DFT results

With PBEsol ΔSCF on r²SCAN+rVV10 geometries, we obtain for a surface Ta atom (bonded to 3 N, and to O of the adsorbate; level with the adsorbate-free surface's top heavy atom; one of 2 alike) beside reacted HCOOH (split into CH2O (on Ta) and O (on Ta)) on bare θ-TaN(0001), ending in Ta (coverage 1.12 per nm²) (remark: its lab check passed, but had no case like this; the surface is metastable, as it has a lower form; its calibration, in a metal, may not carry over; other products may be lower) an EB(Ta 4f7/2) (EF = 0, calibrated to one experimental line) of 22.91 eV.